DFT results

Si3Ge3N8 (R3) / PBE+D3(BJ) / average volume per atom: 10.6 Å³ per atom
MgSiN2 (P3m1) / HSEsol / theoretical E_gap: 2.73 eV; vs experimental value: MgSiN2 (Pna21): band gap 5.6 eV (X-ray emission and absorption)
Cu2O (Pn-3m) / r2SCAN / lowest optical phonon frequency at Γ (imaginary shown as negative): 72.04 cm⁻¹
Nb3Si (Pm-3m) / PET-OMat-S (machine-learned potential) / lowest optical phonon frequency at Γ (imaginary shown as negative): 193.9 cm⁻¹
MnPtNi2 (Pmm2), +2% biaxial strain in the (001) plane, other dimensions held / PBEsol / theoretical E_gap: 0.00 eV
Cu2AgCd (P4/mmm) / PET-OMAD-S (machine-learned potential) (remark: without LO-TO splitting) / highest Γ-point phonon frequency: 196 cm⁻¹
AlB2-type TaB2 (P6/mmm) / r2SCAN / lowest optical phonon frequency at Γ (imaginary shown as negative): 405.5 cm⁻¹
Mn6SiSnC2 (P4/mmm) / PET-OMat-S (machine-learned potential) / average volume per atom: 11.1 Å³ per atom
ZrCuKS3 (Cmcm) / PBE / formation energy: -1.28 eV per atom
CoCrB8 (C2/m) / PBE / mean bond length between the Co site and its 12 nearest neighbours: 2.153 Å
Sc3InO6 (R3) / PET-OMAD-S+D3(BJ) (machine-learned potential) / average volume per atom: 11.6 Å³ per atom
Hg3SeTe2 (P-3m1) / PET-OMat-S (machine-learned potential) / average volume per atom: 27.6 Å³ per atom